NV (space group P6_3/mmc, no. 194) by derived from our DFT code (r2SCAN) and from the RPA on formation and cohesion (on r2SCAN's orbitals) -> disagreement between the RPA's formation energy and the functional's 0.16 eV per atom
N3O6Rh (space group P6_3, no. 173) by derived from VASP (r2SCAN) and from the RPA on formation and cohesion (on r2SCAN's orbitals) -> disagreement between the RPA's formation energy and the functional's 0.17 eV per atom